{"formula": "(001)-oriented anatase TiO2 after surface hydroxylation (4.7 × 10¹⁴ terminal OH groups/cm²)", "case": "surface Ti atom (bonded to 6 O; 1.5 Å below the adsorbate-free surface's top heavy atom) beside intact adsorbed BuPO3H2, adsorption density 0.78 nm⁻²", "xc": "PBEsol ΔSCF on r²SCAN+rVV10 geometries", "remark": "its lab check passed, but had no case like this; the real surface's full reconstruction is left out; less sure for a transition metal in a compound", "binding energy offset of the titanium 2p3/2 photoemission peak from the substrate's own peak [eV]": -0.41}
{"formula": "bare (100) face of TiN", "case": "surface Ti atom (bonded to H and 5 N; level with the adsorbate-free surface's top heavy atom) beside the adsorbed product of the step H2O → OH* + H* (H2O dissociates at a bond to H), adsorption density 0.86 nm⁻²", "xc": "r²SCAN ΔSCF on r²SCAN+rVV10 geometries", "remark": "its lab check passed, but had no case like this; the product may have lower forms", "binding energy offset of the titanium 2p3/2 photoemission peak from the substrate's own peak [eV]": 0.25, "initial-state Ti 2p3/2 chemical shift referenced to the substrate signal [eV]": 0.19, "final-state contribution to the Ti 2p3/2 core-level shift relative to the substrate peak [eV]": 0.06}